With optB88-vdW//r²SCAN+rVV10, we obtain for the reaction O-H* + Hf(OtBu)4 → O-Hf(OtBu)3* + tBuOH (Hf(OtBu)4 = tetrakis(tert-butoxo)hafnium) on hydroxylated monoclinic ZrO2(-111), with 4.5 bridging OH per nm² (1.33 nm² cell) (remark: r2SCAN+rVV10 missed its lab check on barriers; includes a rearrangement of the surface) an activation barrier (from the adsorbed state) of 0.42 eV.